Ta3Nb3As2P4 [Imm2], 1 + 1 superlattice; PBE; volumetric mass density 9.180 g cm⁻³; mean nearest-neighbour distance 2.545 Å; unit cell dimension a 3.386 Å; lattice constant b 10.14 Å; lattice constant c 11.54 Å; average distance between Nb and its 6 nearest neighbours 2.573 Å
alpha-zirconium; PBE; volumetric mass density 6.473 g cm⁻³; mean nearest-neighbour distance 3.193 Å; unit cell dimension a 3.228 Å; lattice constant c 5.186 Å; average distance between Zr and its 12 nearest neighbours 3.211 Å [observed: density 6506 kg/m³ (hcp), a = 3.233, c = 5.147 Å (α, hcp, 298 K)]
ZrHfGe2 [Pmmm]; PBE; volumetric mass density 8.985 g cm⁻³; mean nearest-neighbour distance 2.758 Å; unit cell dimension a 3.830 Å; lattice constant b 3.968 Å; lattice constant c 5.046 Å; average distance between Hf and its 4 nearest neighbours 2.758 Å
PtRuNi2Si2Ge2 [Pm], 1 + 1 superlattice; PBE; volumetric mass density 8.998 g cm⁻³; mean nearest-neighbour distance 2.382 Å; unit cell dimension a 5.535 Å; lattice constant b 3.286 Å; lattice constant c 6.239 Å; lattice parameter β (conventional cell) 90.38 degrees
cesium calcium chloride [P63/mmc]; PBE; volumetric mass density 2.661 g cm⁻³; mean nearest-neighbour distance 2.954 Å; unit cell dimension a 7.608 Å; lattice constant c 6.957 Å; average distance between Cl and its 2 nearest neighbours 2.741 Å [observed: CsCaCl3 (Pm-3m): density 2.9 g/cm³]
PdPtGeSi [P21], 2 + 2 superlattice; PBE; volumetric mass density 10.44 g cm⁻³; mean nearest-neighbour distance 2.487 Å; unit cell dimension a 5.779 Å; lattice constant b 6.157 Å; lattice constant c 7.190 Å; lattice parameter β (conventional cell) 90.09 degrees
Y3AlC [Pm-3m]; r2SCAN; volumetric mass density 4.348 g cm⁻³; mean nearest-neighbour distance 2.646 Å; unit cell dimension a 4.888 Å; average distance between Al and its 12 nearest neighbours 3.456 Å [observed: a = 4.878 Å (cubic antiperovskite)]
PbSnTeSe [P4/mmm]; r2SCAN; volumetric mass density 7.107 g cm⁻³; mean nearest-neighbour distance 3.139 Å; unit cell dimension a 4.439 Å; lattice constant c 6.314 Å; average distance between Te and its 6 nearest neighbours 3.145 Å
CoPtNi4Cu2 [P3m1], 1 + 1 superlattice; PBEsol; volumetric mass density 11.15 g cm⁻³; mean nearest-neighbour distance 2.456 Å; unit cell dimension a 2.546 Å; lattice constant c 16.34 Å; average distance between Co and its 12 nearest neighbours 2.503 Å; average distance between Pt and its 12 nearest neighbours 2.611 Å
PtNiGe2 [Pmc21]; PBE; volumetric mass density 10.83 g cm⁻³; mean nearest-neighbour distance 2.426 Å; unit cell dimension a 3.598 Å; lattice constant b 6.060 Å; lattice constant c 5.610 Å; average distance between Ni and its 10 nearest neighbours 2.637 Å
TaCo2Al [P4/mmm]; PBE; volumetric mass density 10.49 g cm⁻³; mean nearest-neighbour distance 2.526 Å; unit cell dimension a 2.806 Å; lattice constant c 6.546 Å; average distance between Ta and its 8 nearest neighbours 2.672 Å
YLuO3 [P3m1], 3 + 3 superlattice; PBE; volumetric mass density 7.837 g cm⁻³; mean nearest-neighbour distance 2.247 Å; unit cell dimension a 3.618 Å; lattice constant c 17.49 Å; average distance between Y and its 7 nearest neighbours 2.372 Å; average distance between Lu and its 7 nearest neighbours 2.335 Å
Ba2TeSe [P4/nmm], 4 + 4 superlattice; PBEsol; volumetric mass density 5.135 g cm⁻³; mean nearest-neighbour distance 3.312 Å; unit cell dimension a 4.799 Å; lattice constant c 27.02 Å; average distance between Te and its 6 nearest neighbours 3.425 Å; average distance between Se and its 6 nearest neighbours 3.352 Å
Zn2SeS [P3m1], 2 + 2 superlattice; PBEsol; volumetric mass density 4.825 g cm⁻³; mean nearest-neighbour distance 2.360 Å; unit cell dimension a 3.884 Å; lattice constant c 12.73 Å; average distance between S and its 4 nearest neighbours 2.347 Å; average distance between Se and its 4 nearest neighbours 2.418 Å
Mn2SbAs [P-3m1], 2 + 2 superlattice; PBEsol; volumetric mass density 7.633 g cm⁻³; mean nearest-neighbour distance 2.539 Å; unit cell dimension a 3.735 Å; lattice constant c 11.04 Å; average distance between Sb and its 6 nearest neighbours 2.617 Å; average distance between As and its 6 nearest neighbours 2.507 Å
W3Re [P42/mmc]; PBE; volumetric mass density 19.10 g cm⁻³; mean nearest-neighbour distance 2.594 Å; unit cell dimension a 5.028 Å; lattice constant c 5.074 Å; average distance between Re and its 14 nearest neighbours 2.929 Å
PdRh [Pmmm], 3 + 3 superlattice; PBE; volumetric mass density 11.86 g cm⁻³; mean nearest-neighbour distance 2.695 Å; unit cell dimension a 2.742 Å; lattice constant b 3.866 Å; lattice constant c 8.295 Å; average distance between Pd and its 12 nearest neighbours 2.765 Å
Sc2AlN3 [I4/mmm]; PBEsol; volumetric mass density 4.237 g cm⁻³; mean nearest-neighbour distance 2.092 Å; unit cell dimension a 3.099 Å; lattice constant c 12.97 Å; average distance between Al and its 6 nearest neighbours 2.151 Å
Mg2RbAgF6 [P4/mmm], 1 + 1 superlattice; PBE; volumetric mass density 4.447 g cm⁻³; mean nearest-neighbour distance 2.177 Å; unit cell dimension a 4.051 Å; lattice constant c 8.098 Å; average distance between Ag and its 12 nearest neighbours 2.831 Å; average distance between Rb and its 12 nearest neighbours 2.898 Å
Ni6GaGe [P4/mmm], 1 + 1 superlattice; PBE; volumetric mass density 8.930 g cm⁻³; mean nearest-neighbour distance 2.527 Å; unit cell dimension a 3.582 Å; lattice constant c 7.165 Å; average distance between Ga and its 12 nearest neighbours 2.539 Å; average distance between Ge and its 12 nearest neighbours 2.528 Å
HgZnSiSe2S2 [C2], 1 + 1 superlattice; PBEsol; volumetric mass density 5.370 g cm⁻³; mean nearest-neighbour distance 2.287 Å; unit cell dimension a 7.447 Å; lattice constant b 11.34 Å; lattice constant c 5.296 Å; lattice parameter β (conventional cell) 134.4 degrees
TiReS2TeSe [P3m1], 2 + 2 superlattice; rev-vdW-DF2; volumetric mass density 6.764 g cm⁻³; mean nearest-neighbour distance 2.493 Å; unit cell dimension a 3.385 Å; lattice constant c 24.98 Å; average distance between Te and its 3 nearest neighbours 2.763 Å; average distance between Se and its 3 nearest neighbours 2.556 Å
SrMgZnN2 [P2/c], 2 + 2 superlattice; PBE; volumetric mass density 4.807 g cm⁻³; mean nearest-neighbour distance 2.256 Å; unit cell dimension a 6.337 Å; lattice constant b 7.192 Å; lattice constant c 6.226 Å; lattice parameter β (conventional cell) 90.13 degrees
LiCuTa2O6 [R-3], 2 + 2 superlattice; PBEsol; volumetric mass density 8.165 g cm⁻³; mean nearest-neighbour distance 1.980 Å; unit cell dimension a 5.169 Å; lattice constant c 27.86 Å; average distance between Li and its 3 nearest neighbours 2.005 Å; average distance between Cu and its 3 nearest neighbours 1.967 Å